First-principles data

Calculations on the etch step F2(g) → F (on a further Si and a further Si) + F (on a further Si), with the surface's Si-Si and Si-Si parted (the first reaction of F2 near the Si-O back bond of (*O)(*Si)(*SiH)SiH; O inserted in one of its back bonds) on Si(100)-(2×1), with one H on each dimer atom (1.18 nm² cell) with r2SCAN+rVV10 yield a ZPE correction to the reaction energy (separated reactants → product) of 0.05 eV.
With r2SCAN+rVV10, we obtain for the etch step *RuCl3 + *Cl → RuCl4(g) (the Ru is an adatom, and takes Cl from the terrace) on Ru(0001) whose terrace holds 1.0 Cl atoms per nm² (in-plane supercell area: 1.01 nm2) (remark: a structure isn't fully relaxed; the initial surface has a lower form; the open-shell product is less sure) a ZPE correction to the reaction energy with products fully separated of -0.03 eV.